Calculated properties

Compound  Case  Method  Remark  Minimum He projectile energy E_min for the threshold recoil [eV]  Minimum Ne projectile energy E_min for the threshold recoil [eV]  Minimum Ar projectile energy E_min for the threshold recoil [eV]  Minimum Kr projectile energy E_min for the threshold recoil [eV]  Minimum Xe projectile energy E_min for the threshold recoil [eV]  Minimum incident electron energy to transfer the threshold recoil energy [keV]
initially clean Cu(111) with 9.1 Br atoms added per nm²  recoil ejection of Br from the surface, Br recoil perpendicular to and away from the surface, outermost site, 1 Br–Cu surface bond, cell area 0.66 nm², 0 K  r2SCAN molecular dynamics  this method missed its lab check on differences between elements' cohesive energies; from the kinematics of one elastic head-on hit from behind, so not a sputtering threshold  15.9  4.49  3.25  2.89  3.07  96.2
slab of Si₀.₅Ge₀.₅(100)-(2×1) with one Cl at each end of every surface dimer  recoil ejection of Cl from the surface, kick 25° from the outward normal at a random open azimuth to the Cl atom, which has 1 Cl-Ge bond to the surface and is outermost, 1.22 nm² cell at 0 K  r2SCAN molecular dynamics  not checked against measurements; from the kinematics of one elastic head-on hit from behind, so not a sputtering threshold  12.2  4.83  4.48  5.34  6.66  67.6
bare TiN(100) + 1.4 F/nm²  recoil ejection of F from the surface, F recoil perpendicular to and away from the surface, outermost site, 1 F–Ti surface bond, cell area 0.71 nm², 0 K  r2SCAN molecular dynamics  not checked against measurements; the fragment may still share charge with the slab where its flight was stopped; from the kinematics of one elastic head-on hit from behind, so not a sputtering threshold  10.8  6.21  7.10  10.3  14.0  51.1
Si(100)-(2×1) surface with one OH and one H per dimer (all OH on one side of the dimer row) after substitution of Cl for OH at 0.8 sites/nm²  recoil ejection of Cl from the surface, Cl atom 0.14 Å below the topmost atom, with 1 Cl-Si bond to the surface, recoil along the outward surface normal, 1.18 nm² cell, 0 K  r2SCAN molecular dynamics  this method missed its lab check on differences between elements' cohesive energies; from the kinematics of one elastic head-on hit from behind, so not a sputtering threshold  13.2  5.20  4.83  5.76  7.18  72.5
α-cristobalite SiO2(101) with 4.9 Si-CH3 per nm²  recoil ejection of H from the surface, H recoil perpendicular to and away from the surface, outermost site, 1 H–C surface bond, cell area 1.63 nm², 0 K  r2SCAN molecular dynamics  not checked against measurements; from the kinematics of one elastic head-on hit from behind, so not a sputtering threshold  7.88  27.9  52.7  108  167  2.32